Calculated properties

* HgCd4Se5 (P3m1): r2SCAN+rVV10 volume 28.5 Å³ per atom
* Sr16CuCr7W8O48 (P-1): r2SCAN+U volume 12.2 Å³ per atom